Relaxed structures from a DFT study of Co on Zr's site in free-standing monolayer 1T-ZrSe2

They can include metastable forms and reference structures, such as a clean host or a free molecule. Learned potentials proposed many of the starting structures, and made any amorphous part.

A slab (CoSe72Zr35, charge -1), relaxed in HSE06:
108
Lattice="22.7534 0 0 -11.3767 19.705 0 0 0 19" pbc="T T F"
Se 5.655 1.071 7.928
Se 9.471 1.074 7.933
Se 13.282 1.074 7.933
Se 17.099 1.071 7.929
Se 3.755 4.361 7.928
Se 7.577 4.374 7.905
Se 11.377 4.37 7.903
Se 15.177 4.374 7.906
Se 18.999 4.361 7.929
Se 5.666 7.665 7.931
Se 9.474 7.667 7.902
Se 13.28 7.667 7.903
Se 17.087 7.665 7.932
Se 7.572 10.965 7.93
Se 11.377 10.956 7.903
Se 15.182 10.966 7.932
Se 9.478 14.272 7.927
Se 13.277 14.273 7.927
Se 1.731 0.999 8.02
Se 21.022 1 8.02
Se 0.001 4.379 7.952
Se -1.879 7.66 7.968
Se 1.879 7.66 7.968
Se 0 10.949 7.981
Se -3.779 10.955 7.966
Se 3.779 10.955 7.964
Se -5.682 14.247 7.968
Se -1.895 14.231 7.982
Se 1.895 14.23 7.981
Se 5.682 14.248 7.967
Se -7.582 17.515 7.95
Se -3.803 17.502 7.969
Se 0 17.5 7.967
Se 3.803 17.502 7.968
Se 7.584 17.514 7.951
Se 11.377 17.707 8.022
Co 0 0 9.504
Zr 7.548 0.001 9.502
Zr 11.377 0 9.502
Zr 15.206 0 9.502
Zr 19.062 0.001 9.504
Zr -1.845 3.194 9.505
Zr 1.843 3.194 9.506
Zr 5.653 3.264 9.453
Zr 9.469 3.278 9.463
Zr 13.282 3.277 9.464
Zr 17.096 3.267 9.453
Zr -3.773 6.535 9.501
Zr 3.774 6.535 9.5
Zr 7.573 6.562 9.462
Zr 11.377 6.569 9.452
Zr 15.179 6.564 9.463
Zr -1.897 9.84 9.538
Zr 1.897 9.839 9.537
Zr -5.688 9.852 9.5
Zr 5.689 9.852 9.499
Zr 9.48 9.864 9.461
Zr 13.273 9.866 9.462
Zr -3.803 13.142 9.538
Zr 0.001 13.136 9.548
Zr 3.804 13.142 9.537
Zr -7.602 13.168 9.502
Zr 7.605 13.169 9.497
Zr 11.375 13.175 9.451
Zr -1.907 16.427 9.539
Zr 1.906 16.427 9.539
Zr 5.721 16.44 9.55
Zr -9.532 16.507 9.503
Zr 9.53 16.512 9.507
Zr -7.686 19.703 9.505
Zr 0.001 6.53 9.551
Zr -5.721 16.44 9.55
Se 0.001 2 10.991
Se 7.575 2.202 11.035
Se 11.377 2.205 11.036
Se 15.179 2.203 11.035
Se 5.695 5.459 11.033
Se 9.482 5.475 11.019
Se 13.271 5.475 11.02
Se 17.058 5.458 11.034
Se 7.598 8.751 11.034
Se 11.376 8.756 11.018
Se 15.156 8.75 11.035
Se 9.497 12.044 11.032
Se 13.256 12.043 11.033
Se -9.646 18.705 10.987
Se 9.644 18.705 10.99
Se 3.796 2.19 11.057
Se 18.959 2.19 11.056
Se -1.901 5.436 11.077
Se 1.901 5.435 11.077
Se -3.805 8.74 11.069
Se 0.001 8.75 11.097
Se 3.806 8.74 11.068
Se -5.71 12.04 11.069
Se -1.903 12.038 11.098
Se 1.904 12.038 11.097
Se 5.711 12.039 11.067
Se -7.62 15.342 11.077
Se -3.799 15.33 11.097
Se 0 15.333 11.098
Se 3.8 15.329 11.096
Se 7.62 15.34 11.076
Se 11.378 15.322 11.056
Se -5.72 18.633 11.077
Se -1.905 18.63 11.07
Se 1.905 18.63 11.07
Se 5.719 18.632 11.077

A slab (CoSe72Zr35, charge -1, net moment 2 μB), relaxed in HSE06:
108
Lattice="22.7534 0 0 -11.3767 19.705 0 0 0 19" pbc="T T F"
Se 17.01 1.097 7.826
Se 20.839 1.105 7.771
Se 18.931 4.425 7.826
Se 13.252 1.083 7.911
Se 3.782 4.344 7.945
Se 0.049 4.382 7.875
Se 7.564 4.364 7.939
Se 11.352 4.381 7.91
Se 15.135 4.399 7.864
Se -1.886 7.673 7.922
Se 1.898 7.66 7.938
Se 5.672 7.66 7.937
Se 9.466 7.672 7.922
Se 13.259 7.684 7.91
Se 17.065 7.687 7.911
Se 3.789 10.95 7.948
Se 7.579 10.963 7.937
Se 11.379 10.973 7.939
Se 5.692 14.232 7.94
Se 9.505 14.258 7.946
Se 3.79 17.501 7.923
Se 7.606 17.471 7.878
Se 5.627 1.041 8.019
Se 9.458 1.079 7.952
Se 0.005 10.95 7.956
Se -3.786 10.965 7.959
Se 15.171 10.974 7.952
Se -1.898 14.232 7.985
Se 1.897 14.226 7.957
Se -5.681 14.259 8.009
Se 13.288 14.311 8.02
Se -3.812 17.496 8.009
Se -0.012 17.502 7.959
Se 1.825 0.97 8.065
Se -7.587 17.517 8.09
Se 11.449 17.64 8.067
Zr 19.017 0.047 9.293
Zr 20.845 3.211 9.291
Zr 13.266 3.281 9.447
Zr 17.06 3.287 9.38
Zr 15.169 6.576 9.446
Zr 7.562 0.003 9.536
Zr 11.377 0 9.5
Zr 1.838 3.183 9.498
Zr 5.653 3.258 9.507
Zr 9.464 3.283 9.491
Zr -3.778 6.549 9.464
Zr -0.005 6.525 9.489
Zr 3.769 6.529 9.498
Zr 7.567 6.564 9.481
Zr 11.37 6.572 9.468
Zr -1.889 9.838 9.508
Zr 1.901 9.835 9.515
Zr -5.688 9.852 9.499
Zr 5.688 9.853 9.498
Zr 9.476 9.869 9.482
Zr 13.266 9.868 9.49
Zr 0.007 13.133 9.53
Zr 3.809 13.141 9.516
Zr 7.608 13.176 9.499
Zr 11.382 13.18 9.509
Zr 15.155 13.155 9.535
Zr 1.913 16.422 9.508
Zr 5.723 16.446 9.492
Zr 9.538 16.522 9.501
Co -11.373 19.703 9.502
Zr 3.815 19.702 9.464
Zr -3.792 13.129 9.553
Zr -5.683 16.418 9.622
Zr -1.89 16.424 9.553
Zr -9.468 16.493 9.713
Zr -7.641 19.657 9.712
Se -0.07 2.064 10.934
Se 18.964 2.189 10.913
Se 9.554 18.733 10.936
Se 11.388 2.204 11.04
Se 15.188 2.209 10.991
Se -1.911 5.396 10.98
Se 17.058 5.447 10.991
Se 9.48 5.48 11.041
Se 13.274 5.473 11.014
Se -3.794 8.731 11.047
Se 15.163 8.74 11.04
Se 7.588 8.755 11.049
Se 11.371 8.755 11.041
Se 1.918 18.625 11.047
Se 5.749 18.663 10.981
Se 3.771 2.236 11.122
Se 7.587 2.204 11.076
Se 1.872 5.447 11.051
Se 5.684 5.474 11.058
Se -0.001 8.732 11.058
Se 3.798 8.742 11.059
Se -5.688 12.018 11.088
Se -1.881 12.021 11.089
Se 1.911 12.033 11.075
Se 5.705 12.045 11.06
Se 9.478 12.045 11.059
Se 13.262 12.032 11.076
Se -3.757 15.306 11.136
Se 0.025 15.324 11.089
Se 3.813 15.34 11.06
Se 11.326 15.321 11.125
Se 7.595 15.36 11.053
Se -1.875 18.622 11.088
Se -7.553 15.279 11.175
Se -9.468 18.603 11.229
Se -5.632 18.607 11.175

A slab (CoSe72Zr35, charge -1, net moment 4 μB), relaxed in HSE06:
108
Lattice="22.7534 0 0 -11.3767 19.705 0 0 0 19" pbc="T T F"
Se 1.903 1.098 7.937
Se 5.695 1.085 7.928
Se 9.483 1.079 7.928
Se 13.275 1.078 7.93
Se 17.067 1.08 7.933
Se 20.866 1.09 7.947
Se 0.001 4.388 7.948
Se 3.787 4.389 7.927
Se 7.586 4.38 7.9
Se 11.381 4.376 7.897
Se 15.176 4.379 7.904
Se 18.979 4.386 7.933
Se 5.676 7.673 7.929
Se 9.479 7.67 7.898
Se 13.283 7.669 7.9
Se 17.084 7.674 7.933
Se 7.571 10.958 7.932
Se 11.38 10.954 7.906
Se 15.187 10.959 7.934
Se 9.469 14.241 7.935
Se 13.288 14.244 7.935
Se -7.575 17.511 7.949
Se 11.377 17.528 7.948
Se -1.877 7.669 7.966
Se 1.882 7.669 7.965
Se -3.776 10.957 7.965
Se 0.001 10.951 7.982
Se 3.778 10.956 7.964
Se -5.674 14.245 7.967
Se -1.893 14.23 7.983
Se 1.893 14.229 7.983
Se 5.675 14.241 7.968
Se -3.793 17.5 7.966
Se 0 17.499 7.964
Se 3.794 17.498 7.967
Se 7.574 17.509 7.95
Co 0.004 0.002 9.508
Zr 3.684 0.004 9.502
Zr 7.541 0.002 9.502
Zr 11.377 0 9.5
Zr 15.214 -0.001 9.504
Zr 19.073 -0.001 9.508
Zr -1.837 3.184 9.511
Zr 1.845 3.188 9.502
Zr 5.661 3.268 9.458
Zr 9.474 3.278 9.456
Zr 13.286 3.274 9.46
Zr 17.1 3.265 9.457
Zr -3.769 6.529 9.503
Zr 3.772 6.529 9.501
Zr 7.576 6.566 9.457
Zr 11.38 6.571 9.45
Zr 15.184 6.565 9.462
Zr -1.898 9.838 9.542
Zr 1.899 9.837 9.541
Zr -5.687 9.854 9.504
Zr 5.688 9.853 9.501
Zr 9.479 9.869 9.462
Zr 13.276 9.869 9.463
Zr -3.806 13.142 9.543
Zr 0 13.136 9.549
Zr 3.805 13.141 9.543
Zr -7.607 13.177 9.505
Zr 7.606 13.176 9.505
Zr 11.377 13.178 9.46
Zr -1.907 16.431 9.542
Zr 1.906 16.429 9.543
Zr -9.537 16.523 9.512
Zr 9.535 16.521 9.51
Zr 0.001 6.528 9.552
Zr -5.722 16.442 9.554
Zr 5.719 16.439 9.555
Se 7.587 2.208 11.038
Se 11.377 2.206 11.036
Se 15.17 2.206 11.041
Se 5.705 5.466 11.038
Se 9.486 5.477 11.017
Se 13.27 5.475 11.018
Se 17.052 5.463 11.041
Se 7.599 8.749 11.037
Se 15.155 8.749 11.04
Se 11.376 8.754 11.02
Se 9.495 12.035 11.042
Se 13.257 12.036 11.043
Se 0.006 2.178 11.068
Se 3.804 2.196 11.061
Se 18.952 2.193 11.067
Se -1.909 5.465 11.079
Se 1.911 5.465 11.076
Se -3.806 8.748 11.073
Se 3.807 8.749 11.072
Se 0 8.753 11.1
Se -5.703 12.034 11.074
Se -1.902 12.038 11.101
Se 1.899 12.037 11.101
Se 5.701 12.032 11.074
Se -7.598 15.32 11.081
Se -3.795 15.328 11.101
Se -0.002 15.33 11.102
Se 3.79 15.325 11.103
Se 7.594 15.317 11.081
Se 11.375 15.317 11.068
Se -9.485 18.621 11.07
Se -5.687 18.628 11.077
Se -1.896 18.628 11.072
Se 1.894 18.626 11.074
Se 5.685 18.624 11.081
Se 9.479 18.61 11.077

A slab (CoSe72Zr35, charge -2, net moment 3 μB), relaxed in r2SCAN+rVV10:
108
Lattice="22.7573 0 0 -11.3786 19.7084 0 0 0 19" pbc="T T F"
Se 1.864 1.081 7.944
Se 5.688 1.079 7.925
Se 9.481 1.077 7.927
Se 13.275 1.077 7.923
Se 17.073 1.079 7.922
Se 20.895 1.079 7.947
Se 0 4.389 7.944
Se 3.777 4.385 7.924
Se 7.586 4.379 7.898
Se 11.378 4.373 7.894
Se 15.175 4.38 7.895
Se 18.981 4.386 7.924
Se 5.675 7.673 7.925
Se 9.476 7.668 7.895
Se 13.282 7.668 7.895
Se 17.084 7.674 7.927
Se 11.38 10.95 7.898
Se 7.571 10.957 7.926
Se 15.187 10.959 7.928
Se 9.468 14.24 7.922
Se 13.289 14.243 7.923
Se -7.574 17.513 7.944
Se 7.576 17.514 7.94
Se 11.38 17.553 7.939
Se -1.881 7.672 7.963
Se 1.88 7.671 7.961
Se -3.778 10.958 7.964
Se -0.001 10.954 7.98
Se 3.778 10.957 7.96
Se -5.676 14.243 7.966
Se -1.894 14.232 7.982
Se 1.891 14.231 7.979
Se 5.675 14.244 7.961
Se -3.795 17.501 7.965
Se -0.001 17.501 7.961
Se 3.795 17.501 7.959
Zr 5.655 3.264 9.447
Zr 17.098 3.269 9.445
Zr 11.379 6.57 9.447
Zr 11.378 13.177 9.446
Co -0.002 -0.001 9.499
Zr 3.672 -0.001 9.499
Zr 7.544 0.002 9.502
Zr 11.379 0 9.499
Zr 15.215 0.001 9.498
Zr 19.081 0.003 9.498
Zr -1.84 3.188 9.505
Zr 1.838 3.186 9.504
Zr 9.471 3.276 9.461
Zr 13.285 3.275 9.456
Zr -3.772 6.534 9.499
Zr 3.774 6.533 9.498
Zr 7.573 6.564 9.461
Zr 15.184 6.566 9.46
Zr -1.898 9.841 9.542
Zr 1.898 9.84 9.538
Zr -5.689 9.855 9.502
Zr 5.689 9.854 9.5
Zr 9.48 9.867 9.461
Zr 13.277 9.87 9.46
Zr -3.806 13.145 9.543
Zr 3.806 13.143 9.537
Zr -7.606 13.177 9.505
Zr 7.607 13.174 9.5
Zr -1.909 16.433 9.543
Zr 1.906 16.433 9.537
Zr 9.535 16.524 9.495
Zr 13.213 16.52 9.495
Zr 0.001 6.532 9.552
Zr 0 13.139 9.552
Zr -5.723 16.445 9.556
Zr 5.718 16.442 9.551
Se 7.583 2.208 11.04
Se 11.381 2.207 11.037
Se 15.173 2.207 11.035
Se 5.704 5.465 11.038
Se 9.487 5.477 11.02
Se 13.271 5.476 11.017
Se 17.053 5.463 11.037
Se 15.156 8.75 11.039
Se 7.601 8.751 11.039
Se 11.379 8.753 11.02
Se 9.498 12.038 11.039
Se 13.257 12.037 11.039
Se 0 2.154 11.056
Se 3.804 2.194 11.059
Se 18.954 2.194 11.057
Se -1.909 5.466 11.077
Se 1.91 5.466 11.077
Se -3.808 8.75 11.075
Se 0.001 8.758 11.103
Se 3.808 8.751 11.073
Se -5.705 12.035 11.077
Se -1.901 12.041 11.106
Se 1.903 12.041 11.103
Se 5.703 12.035 11.073
Se -7.604 15.325 11.078
Se -3.794 15.33 11.106
Se 0.002 15.336 11.105
Se 3.795 15.33 11.101
Se 7.603 15.325 11.073
Se 11.379 15.319 11.055
Se -9.517 18.631 11.053
Se -5.696 18.632 11.077
Se -1.895 18.632 11.075
Se 1.897 18.631 11.071
Se 5.691 18.63 11.074
Se 9.512 18.626 11.053

A slab (CoSe72Zr35, charge -2, net moment 1 μB), relaxed in r2SCAN+rVV10:
108
Lattice="22.7573 0 0 -11.3786 19.7084 0 0 0 19" pbc="T T F"
Se 20.766 1.15 7.696
Se 17.002 1.098 7.843
Se 18.927 4.434 7.843
Se 13.253 1.077 7.944
Se 3.779 4.341 7.921
Se 0.042 4.381 7.861
Se 7.574 4.361 7.936
Se 11.357 4.376 7.928
Se 15.134 4.401 7.887
Se 1.887 7.665 7.945
Se 5.674 7.661 7.933
Se 9.472 7.67 7.925
Se 13.267 7.684 7.928
Se 17.071 7.691 7.943
Se 7.581 10.962 7.933
Se 11.388 10.969 7.937
Se 5.684 14.24 7.944
Se 9.509 14.265 7.922
Se 7.606 17.48 7.861
Se 1.832 0.935 7.999
Se 5.649 1.033 8.01
Se 9.463 1.067 7.981
Se -1.888 7.677 7.951
Se -3.784 10.972 8.002
Se -0.001 10.956 7.995
Se 3.782 10.955 7.963
Se 15.185 10.979 7.981
Se -1.899 14.235 8.036
Se 1.889 14.231 7.994
Se -5.674 14.262 8.05
Se 13.307 14.3 8.011
Se -3.811 17.49 8.05
Se -0.015 17.499 8.003
Se 3.785 17.504 7.95
Se 11.485 17.653 8.001
Se -7.574 17.511 8.072
Zr 19.068 0.049 9.283
Zr 20.87 3.17 9.284
Zr 17.078 3.279 9.39
Zr 11.369 -0.002 9.538
Zr 15.208 -0.002 9.495
Zr 1.805 3.123 9.468
Zr 5.633 3.244 9.481
Zr 9.458 3.272 9.505
Zr 13.272 3.277 9.473
Zr -3.773 6.538 9.494
Zr -0.003 6.503 9.51
Zr 3.762 6.509 9.486
Zr 7.564 6.558 9.481
Zr 11.371 6.574 9.482
Zr 15.177 6.575 9.472
Zr 1.902 9.829 9.539
Zr -5.694 9.863 9.537
Zr 5.691 9.853 9.501
Zr 9.48 9.877 9.483
Zr 13.274 9.881 9.504
Zr 3.818 13.147 9.539
Zr 7.624 13.196 9.485
Zr 11.386 13.205 9.482
Zr 5.745 16.46 9.507
Zr 9.575 16.584 9.472
Zr -1.894 9.833 9.551
Zr -3.804 13.141 9.608
Zr 0.006 13.135 9.579
Zr -7.613 13.194 9.574
Zr -1.904 16.431 9.608
Zr 1.915 16.431 9.551
Co -11.09 19.542 9.593
Zr -3.854 19.706 9.574
Zr -5.719 16.442 9.669
Zr -9.53 16.566 9.662
Zr -7.735 19.677 9.66
Se -0.045 1.967 10.888
Se 18.979 2.181 10.925
Se 9.652 18.764 10.887
Se 15.196 2.212 11.02
Se -1.902 5.37 10.996
Se 1.881 5.414 11.04
Se 17.06 5.442 11.019
Se 13.272 5.476 11.039
Se 7.629 15.371 11.04
Se 5.777 18.669 10.995
Se 3.757 2.224 11.105
Se 7.57 2.217 11.09
Se 11.384 2.211 11.071
Se 5.68 5.463 11.05
Se 9.475 5.483 11.052
Se -3.796 8.724 11.086
Se 0.008 8.716 11.086
Se 3.808 8.727 11.065
Se 15.156 8.743 11.071
Se 7.592 8.755 11.051
Se 11.368 8.76 11.053
Se -5.698 12.02 11.133
Se -1.88 12.016 11.138
Se 1.925 12.027 11.108
Se 5.724 12.046 11.064
Se 13.243 12.043 11.091
Se 9.486 12.056 11.051
Se 0.032 15.327 11.138
Se 3.835 15.343 11.085
Se 11.331 15.342 11.107
Se -1.882 18.632 11.133
Se 1.925 18.632 11.086
Se -7.588 15.301 11.191
Se -3.767 15.313 11.187
Se -5.668 18.628 11.191
Se -9.429 18.583 11.304

A slab (CoSe72Zr35, charge -2, net moment 3 μB), relaxed in HSE06:
108
Lattice="22.7534 0 0 -11.3767 19.705 0 0 0 19" pbc="T T F"
Se 1.891 1.092 7.936
Se 5.689 1.079 7.928
Se 9.481 1.078 7.931
Se 13.272 1.078 7.931
Se 17.065 1.079 7.928
Se 20.862 1.093 7.936
Se 0 4.39 7.943
Se 3.779 4.387 7.928
Se 7.583 4.378 7.904
Se 11.376 4.374 7.904
Se 15.17 4.378 7.903
Se 18.975 4.386 7.927
Se 5.674 7.672 7.932
Se 9.476 7.666 7.904
Se 13.277 7.665 7.902
Se 17.079 7.672 7.929
Se 11.376 10.949 7.903
Se 7.569 10.955 7.932
Se 15.183 10.956 7.929
Se 9.466 14.238 7.927
Se 13.286 14.24 7.926
Se -7.574 17.511 7.943
Se 7.574 17.51 7.943
Se 11.377 17.522 7.935
Se -1.88 7.669 7.962
Se 1.88 7.669 7.964
Se -3.777 10.956 7.961
Se 0.001 10.951 7.98
Se 3.778 10.955 7.963
Se -5.675 14.243 7.962
Se -1.893 14.23 7.98
Se 1.894 14.23 7.981
Se 5.675 14.242 7.964
Se -3.794 17.499 7.964
Se 0 17.499 7.963
Se 3.795 17.499 7.964
Co -0.001 0.001 9.496
Zr 3.678 -0.002 9.501
Zr 7.54 0.001 9.5
Zr 11.377 0 9.501
Zr 15.214 0 9.501
Zr 19.074 0.001 9.5
Zr -1.839 3.185 9.501
Zr 1.838 3.184 9.5
Zr 5.653 3.264 9.451
Zr 9.469 3.276 9.462
Zr 13.283 3.275 9.462
Zr 17.098 3.267 9.451
Zr -3.769 6.53 9.499
Zr 0 6.529 9.549
Zr 3.77 6.529 9.501
Zr 7.57 6.563 9.463
Zr 11.377 6.569 9.456
Zr 15.182 6.565 9.46
Zr -1.899 9.838 9.537
Zr 1.899 9.838 9.539
Zr -5.689 9.853 9.498
Zr 5.688 9.852 9.502
Zr 9.478 9.866 9.462
Zr 13.275 9.869 9.461
Zr -3.806 13.141 9.537
Zr 0 13.137 9.545
Zr 3.806 13.141 9.539
Zr -7.607 13.177 9.498
Zr 7.608 13.175 9.5
Zr 11.375 13.177 9.45
Zr -5.722 16.44 9.549
Zr -1.908 16.43 9.539
Zr 1.906 16.431 9.539
Zr 5.72 16.44 9.55
Zr -9.539 16.519 9.499
Zr 9.535 16.522 9.5
Se 7.582 2.206 11.037
Se 11.377 2.207 11.038
Se 15.172 2.207 11.037
Se 5.701 5.463 11.038
Se 9.483 5.475 11.021
Se 13.271 5.476 11.02
Se 17.052 5.463 11.036
Se 7.599 8.75 11.038
Se 15.155 8.75 11.036
Se 11.377 8.755 11.02
Se 9.497 12.036 11.037
Se 13.257 12.036 11.035
Se 0 2.183 11.064
Se 3.802 2.195 11.057
Se 18.951 2.195 11.057
Se -1.91 5.467 11.072
Se 1.909 5.466 11.073
Se 3.807 8.749 11.07
Se -3.808 8.75 11.067
Se -0.001 8.756 11.096
Se -5.703 12.033 11.067
Se -1.901 12.039 11.096
Se 1.901 12.039 11.097
Se 5.703 12.033 11.07
Se -7.597 15.317 11.072
Se -3.794 15.326 11.096
Se 0 15.331 11.098
Se 3.794 15.327 11.097
Se 7.598 15.319 11.072
Se 11.377 15.315 11.056
Se -9.486 18.613 11.064
Se -5.688 18.625 11.073
Se -1.896 18.627 11.07
Se 1.895 18.627 11.07
Se 5.688 18.626 11.073
Se 9.486 18.614 11.064

A slab (CoSe72Zr35, net moment 1 μB), relaxed in HSE06:
108
Lattice="22.7534 0 0 -11.3767 19.705 0 0 0 19" pbc="T T F"
Se 5.658 1.073 7.924
Se 9.472 1.077 7.932
Se 13.282 1.077 7.933
Se 17.096 1.073 7.928
Se -0.001 4.372 7.946
Se 3.756 4.357 7.929
Se 7.578 4.374 7.91
Se 11.377 4.372 7.911
Se 15.176 4.373 7.911
Se 18.996 4.357 7.93
Se 5.668 7.663 7.933
Se 9.475 7.667 7.911
Se 13.278 7.665 7.911
Se 17.084 7.662 7.932
Se 7.574 10.964 7.933
Se 11.376 10.956 7.91
Se 15.178 10.963 7.931
Se 9.479 14.271 7.927
Se 13.274 14.27 7.925
Se -7.584 17.514 7.939
Se 7.584 17.516 7.944
Se 1.73 0.994 8.015
Se 21.021 0.996 8.019
Se -1.881 7.655 7.96
Se 1.881 7.655 7.961
Se 0.001 10.945 7.97
Se -3.782 10.951 7.957
Se 3.782 10.952 7.959
Se -5.685 14.245 7.959
Se -1.895 14.229 7.969
Se 1.897 14.229 7.971
Se 5.685 14.246 7.962
Se -3.803 17.504 7.959
Se 0.001 17.503 7.958
Se 3.803 17.504 7.962
Se 11.377 17.709 8.009
Co 0 0 9.5
Zr 7.551 0.002 9.499
Zr 11.376 0 9.5
Zr 15.201 -0.001 9.501
Zr 19.051 0.003 9.501
Zr 1.843 3.188 9.501
Zr 20.905 3.194 9.502
Zr 5.655 3.265 9.458
Zr 9.47 3.28 9.47
Zr 13.282 3.278 9.472
Zr 17.094 3.269 9.461
Zr -3.772 6.537 9.5
Zr 0.002 6.527 9.542
Zr 3.772 6.533 9.5
Zr 7.572 6.563 9.469
Zr 11.376 6.569 9.464
Zr 15.179 6.565 9.47
Zr -1.895 9.839 9.528
Zr 1.898 9.839 9.53
Zr -5.688 9.852 9.499
Zr 5.688 9.852 9.5
Zr 9.479 9.866 9.47
Zr 13.271 9.867 9.47
Zr -3.802 13.141 9.528
Zr 0 13.136 9.536
Zr 3.804 13.142 9.532
Zr -7.604 13.167 9.498
Zr 7.604 13.171 9.501
Zr 11.374 13.178 9.457
Zr -5.718 16.438 9.538
Zr -1.905 16.427 9.527
Zr 1.907 16.425 9.53
Zr 5.722 16.439 9.542
Zr -9.528 16.508 9.497
Zr 9.533 16.518 9.499
Zr -7.677 19.702 9.497
Se -0.001 1.997 10.992
Se 7.574 2.201 11.039
Se 11.376 2.203 11.041
Se 15.179 2.201 11.04
Se 5.691 5.459 11.039
Se 9.48 5.476 11.029
Se 13.272 5.477 11.03
Se 17.062 5.461 11.04
Se 7.595 8.753 11.041
Se 11.376 8.76 11.029
Se 15.159 8.754 11.04
Se 13.258 12.049 11.038
Se 9.496 12.05 11.039
Se -9.644 18.709 10.98
Se 9.647 18.712 10.984
Se 3.793 2.188 11.056
Se 18.96 2.19 11.06
Se -1.898 5.435 11.074
Se 1.897 5.434 11.073
Se -3.802 8.743 11.066
Se 0 8.75 11.089
Se 3.802 8.741 11.067
Se -5.708 12.043 11.066
Se -1.902 12.039 11.088
Se 1.901 12.039 11.089
Se 5.708 12.043 11.067
Se -7.62 15.347 11.07
Se -3.8 15.332 11.087
Se -0.001 15.333 11.088
Se 3.799 15.331 11.09
Se 7.62 15.348 11.072
Se 11.377 15.333 11.054
Se -5.721 18.632 11.071
Se -1.905 18.628 11.066
Se 1.904 18.628 11.068
Se 5.719 18.633 11.075

A slab (CoSe72Zr35, charge -1, net moment 4 μB), relaxed in HSE06:
108
Lattice="22.7534 0 0 -11.3767 19.705 0 0 0 19" pbc="T T F"
Se 18.904 4.408 7.735
Se 20.834 0.969 7.776
Se 0.129 4.455 7.809
Se -1.91 7.696 7.848
Se 13.234 1.084 7.923
Se 17.017 1.066 7.851
Se 3.9 4.403 7.918
Se 11.365 4.369 7.941
Se 15.158 4.371 7.889
Se 1.948 7.707 7.898
Se 5.726 7.659 7.923
Se 13.272 7.653 7.93
Se 17.065 7.664 7.902
Se 7.587 10.916 7.928
Se -3.819 10.972 7.927
Se -0.014 10.966 7.898
Se 3.804 10.958 7.921
Se 1.876 14.228 7.918
Se 5.68 14.214 7.924
Se 9.47 14.161 7.936
Se 11.378 17.335 7.927
Se 7.578 17.435 7.882
Se -0.039 17.51 7.946
Se 3.77 17.488 7.907
Se 9.424 1.087 7.977
Se 7.581 4.365 7.997
Se 9.489 7.654 7.956
Se 11.382 10.932 7.953
Se 15.163 10.944 7.951
Se -1.931 14.249 7.952
Se 13.279 14.239 8.004
Se -5.721 14.275 7.989
Se -3.855 17.528 8.011
Se 5.54 1.058 8.137
Se -7.637 17.649 8.139
Se 1.534 1.111 8.544
Zr 20.812 3.259 9.084
Zr 17.063 3.246 9.4
Zr -3.787 6.57 9.436
Zr -0.03 6.604 9.378
Zr 7.65 19.679 9.351
Zr 9.494 3.291 9.538
Zr 13.273 3.266 9.478
Zr 2.071 3.587 9.503
Zr 7.607 6.571 9.541
Zr 11.393 6.565 9.511
Zr 15.183 6.551 9.469
Zr 3.869 6.702 9.5
Zr 9.488 9.844 9.514
Zr 13.278 9.841 9.51
Zr -1.897 9.868 9.46
Zr 1.888 9.873 9.458
Zr 5.722 9.911 9.5
Zr 17.054 9.856 9.493
Zr -3.808 13.128 9.52
Zr -0.011 13.149 9.487
Zr 3.781 13.138 9.485
Zr 11.367 13.126 9.517
Zr 7.599 13.162 9.5
Zr 15.128 13.151 9.543
Zr -1.919 16.424 9.529
Zr 1.883 16.419 9.489
Zr 5.683 16.406 9.485
Zr 9.491 16.439 9.5
Co 11.107 19.244 9.5
Zr 0.008 19.697 9.505
Zr 3.825 19.677 9.456
Zr 7.583 0.005 9.563
Zr 5.734 3.276 9.623
Zr -5.721 16.401 9.599
Zr 13.218 16.465 9.654
Zr -7.585 19.653 9.919
Se 0.197 1.883 10.458
Se 19.102 2.212 10.863
Se -1.854 5.328 10.864
Se 15.222 2.183 11.011
Se 17.107 5.426 10.988
Se 13.305 5.452 11.046
Se -3.771 8.705 11.021
Se -0.011 8.749 11.002
Se 1.884 12.045 11.043
Se 3.776 15.322 11.047
Se 1.896 18.603 11.048
Se 5.69 18.62 10.998
Se 11.411 2.179 11.071
Se 5.701 5.541 11.101
Se 9.504 5.471 11.1
Se 1.863 5.581 11.085
Se 11.384 8.739 11.081
Se 15.184 8.721 11.053
Se 3.77 8.789 11.076
Se 7.588 8.773 11.078
Se -5.678 12.003 11.076
Se -1.898 12.027 11.057
Se 5.66 12.028 11.071
Se 9.468 12.025 11.076
Se 13.26 12.008 11.094
Se -3.793 15.312 11.109
Se -0.008 15.321 11.069
Se 7.529 15.281 11.064
Se 11.31 15.279 11.12
Se 9.324 18.521 11.076
Se -1.895 18.611 11.097
Se 7.621 2.194 11.151
Se 3.795 2.34 11.194
Se -7.584 15.269 11.15
Se -9.576 18.527 11.227
Se -5.633 18.574 11.265
